Within r²SCAN with spin–orbit coupling, Fe10AlB3 in Fm-3m is found to have a total spin magnetisation (μ₀M_spin) of 1.83 T. Within r²SCAN with spin–orbit coupling, CrV2O7 in Pa-3 is found to have a total spin magnetisation (μ₀M_spin) of 0.16 T. HfVFe4 in F-43m was studied in r²SCAN with spin–orbit coupling, where its total spin magnetisation (μ₀M_spin) equals 0.90 T. TiMnCoPt in F-43m was studied in r²SCAN with spin–orbit coupling, where its total spin magnetisation (μ₀M_spin) equals 1.22 T. ZnCr4Se8 in F-43m was studied in r²SCAN with spin–orbit coupling, where its total spin magnetisation (μ₀M_spin) equals 0.43 T. Cu6FeGeSe8 in F-43m was studied in r²SCAN with spin–orbit coupling, where its total spin magnetisation (μ₀M_spin) equals 0.10 T. Within r²SCAN with spin–orbit coupling, antiperovskite Co3PdN is found to have a total spin magnetisation (μ₀M_spin) of 1.21 T. Within r²SCAN with spin–orbit coupling, TiMnAs in P-62m is found to have a total spin magnetisation (μ₀M_spin) of 0.20 T. Ta2FeCo9 in P4/mmm was studied in r²SCAN with spin–orbit coupling, where its total spin magnetisation (μ₀M_spin) equals 1.03 T. Fe3Ni20B6 in Fm-3m was studied in r²SCAN with spin–orbit coupling, where its total spin magnetisation (μ₀M_spin) equals 0.60 T. Fr2KGdBr6 in Fm-3m was studied in r²SCAN with spin–orbit coupling, where its total spin magnetisation (μ₀M_spin) equals 0.20 T. Fe3GaAl in R-3m was studied in r²SCAN with spin–orbit coupling, where its total spin magnetisation (μ₀M_spin) equals 1.10 T. Within r²SCAN with spin–orbit coupling, ordered Hf0.25Zr0.75Mn2 in R3m is found to have a total spin magnetisation (μ₀M_spin) of 0.28 T. FeRhIrZn in F-43m was studied in r²SCAN with spin–orbit coupling, where its total spin magnetisation (μ₀M_spin) equals 0.94 T. MnCu2Zn in Fm-3m was studied in r²SCAN with spin–orbit coupling, where its total spin magnetisation (μ₀M_spin) equals 0.90 T. LiCaWF8 in I-4 was studied in r²SCAN with spin–orbit coupling, where its total spin magnetisation (μ₀M_spin) equals 0.09 T. Within r²SCAN with spin–orbit coupling, HfVRhAl in F-43m is found to have a total spin magnetisation (μ₀M_spin) of 0.55 T. Within r²SCAN with spin–orbit coupling, Fe3Ni3Al2 in Pmmm is found to have a total spin magnetisation (μ₀M_spin) of 1.19 T. FeNiRhZn in F-43m was studied in r²SCAN with spin–orbit coupling, where its total spin magnetisation (μ₀M_spin) equals 1.07 T. MnFePtAl in F-43m was studied in r²SCAN with spin–orbit coupling, where its total spin magnetisation (μ₀M_spin) equals 0.86 T. Ti5MnCo6 in Cmmm was studied in r²SCAN with spin–orbit coupling, where its total spin magnetisation (μ₀M_spin) equals 0.64 T. Within r²SCAN with spin–orbit coupling, Zr3Co6Si2 in Im-3m is found to have a total spin magnetisation (μ₀M_spin) of 0.37 T. Within r²SCAN with spin–orbit coupling, Cs2LiGdBr6 in Fm-3m is found to have a total spin magnetisation (μ₀M_spin) of 0.24 T. Zr2Mn2In in Cmmm was studied in r²SCAN with spin–orbit coupling, where its total spin magnetisation (μ₀M_spin) equals 0.91 T.